DFT results

- reaction of adsorbed Zn(C2H5) with adsorbed RuOF4 to form adsorbed Zn(C2H5)F and RuOF3 on Ru(0001): harmonic transition-state theory on RPBE//rev-vdW-DF2 (remark: a lower minimum lies just before the saddle) 200 °C forward rate constant per site at unit coverages, log10(k/s⁻¹) 12.6, 300 °C forward rate constant per site at unit coverages, log10(k/s⁻¹) 12.7, 400 °C forward rate constant per site at unit coverages, log10(k/s⁻¹) 12.9
- (-111)-oriented monoclinic HfO2 after surface hydroxylation (2.3 × 10¹⁴ terminal and 2.3 × 10¹⁴ bridging OH groups/cm²), O atom (in C5H13O2Si; bonded to C and Si, and to Hf of the surface; one of 2 alike) of the adsorbed product of the step O-H* + Si(nPr)(OMe)3 → O-Si(nPr)(OMe)2* + MeOH, surface coverage 0.76 nm⁻²: PBEsol ΔSCF on r2SCAN+rVV10 geometries (remark: not checked against measurements; the product may have lower forms) core-level O 1s binding-energy shift (relative to O bonded to C and Si in gaseous Si(nPr)(OMe)3) -0.54 eV
- In-Ga-Zn oxide (amorphous, 10:1:1 metal atomic ratio), In atom (bonded to 4 O at 2.03 to 2.10 Å), non-defective cell, melt-quench realization 3: LAK on r2SCAN geometries (remark: such values missed their lab check, which had only other elements; a learned potential made the glass) ¹¹⁵In quadrupolar coupling constant C_Q -110 MHz
- a-In-Zn-O (cation ratio In:Zn = 1:2), O atom (bonded to 1 In and 2 Zn; to 2 In and 2 Zn without the defect; 3.87 Å from the defect) at interstitial H (charge +1; as a hydroxyl; nearest metals Zn at 2.4 Å, Zn at 2.6 Å, Zn at 2.6 Å, In at 2.7 Å and In at 2.8 Å): r²SCAN (remark: not checked against measurements; a learned potential made the glass; without the cell's charged background, about 0.2 eV higher per unit of positive charge; with the core hole its sign may differ) initial-state O 1s binding energy relative to the average for oxygen in the defect-free film 0.32 eV, O 1s BE shift (initial state only, same atom, defective minus pristine) -0.05 eV
- In-Ga-Zn oxide (amorphous, 4:2:3 metal atomic ratio), Ga atom (neighbours O at 1.82, 1.91 and 1.95 Å; H at 1.57 Å; nearest metal Zn at 2.97 Å; 1.57 Å from the defect) at an O vacancy holding one H (charge -1; as H on metal; the missing O was bonded to 1 In, 1 Ga and 1 Zn; nearest metals Zn at 1.8 Å, In at 1.8 Å, In at 2.8 Å, In at 2.9 Å and Ga at 3.1 Å): HSE06 on r2SCAN geometries (remark: such values missed their lab check; a learned potential made the glass; metals trap two of the electrons, and in HSE06 such forms are almost never as stable as charge +1) ⁷¹Ga quadrupolar coupling constant C_Q -25.0 MHz, electric-field-gradient (EFG) asymmetry η 0.80
- amorphous InGaZnO4, In atom (bonded to 6 O; 3.10 Å from the defect) at interstitial H (charge +1; as a hydroxyl; nearest metals Zn at 2.5 Å, Zn at 2.5 Å, In at 2.6 Å, In at 2.8 Å and In at 3.1 Å): r²SCAN (remark: not checked against measurements; a learned potential made the glass; includes a lasting rearrangement of the glass; without the cell's charged background, about 0.2 eV higher per unit of positive charge; with the core hole its sign may differ) initial-state In 1s binding energy relative to the average for indium in the defect-free film -0.18 eV, In 1s BE shift (initial state only, same atom, defective minus pristine) 0.07 eV
- pseudomorphic Cu film on Au(110), film thickness of 3 monolayers: r2SCAN+rVV10 (remark: two layers have merged into one denser, buckled layer) work function 4.67 eV, min. distance, first deposited layer to substrate gold atoms 2.56 angstrom, first-layer Bader charge per atom 0.22 e, unsigned Hirshfeld spin moment per atom in the outermost layer 0.00 Bohr magnetons, d-band center of the top layer relative to the Fermi level -2.24 eV
- reaction Ta(N(CH3)2)3(NH)* → Ta(N(CH3)2)2(NH)* + N(CH3)2* on N-terminated ε-TaN(10-11): harmonic transition-state theory on rev-vdW-DF2 (remark: this method missed its lab check on barriers; no saddle was found on the path) lg(k_fwd/s⁻¹) at 200 °C 9.1, lg(k_fwd/s⁻¹) at 300 °C 10.0, lg(k_fwd/s⁻¹) at 400 °C 10.7, 300 °C reverse rate constant per site at unit coverages, log10(k/s⁻¹) 0.4
- bare Si(100) slab with p(2×2) dimer buckling, C atom (bonded to 3 H and Al) of intact adsorbed AlHMe2, surface coverage 0.85 nm⁻²: r2SCAN on r2SCAN+rVV10 geometries (remark: at best metastable, as a reacted form is lower) Bader effective charge of carbon in the ground state -0.77 e, final-state partial charge on C from Bader analysis, including the charge of the core hole -1.45 e, increase in the adsorbate's Bader electron population with the core hole (an overestimate of the charge transfer) 0.32
- gas-phase reaction TiMe4 + H2O → TiMe3(OH) + CH4: ωB97M-V//PBE0-D3(BJ) in PySCF (remark: not checked against measurements) molar enthalpy of reaction, Δ_rH_m, at 298 K -176.3 kJ/mol
- Cu-for-Ni substitution at the (011) twin interface in MnP-type NiSi, Γ = 1/0.66 atoms/nm²: r²SCAN (remark: not checked against measurements) ΔW_sep per solute atom (Rice-Wang), solute at the most stable site of either fracture surface, negative for embrittlement -0.16 eV, change in work of separation per area, solute in the most favourable surface site on either side of the fracture -0.04 J m⁻², surface binding energy of the solute with respect to a substitutional site in bulk NiSi, most stable site on either fracture surface, negative for binding -0.46 eV
- an isolated pair of neutral Ni and Ta atoms, lowest electronic state found, spin-unrestricted: scalar-relativistic r2SCAN expectation value of the total spin-squared operator S² at r = 0.35 Å 3.76, expectation value of the total spin-squared operator S² at r = 0.4 Å 3.84, expectation value of the total spin-squared operator S² at r = 0.45 Å 3.76, expectation value of the total spin-squared operator S² at r = 0.5 Å 3.76, expectation value of the total spin-squared operator S² at r = 0.6 Å 8.75, expectation value of the total spin-squared operator S² at r = 0.7 Å 8.75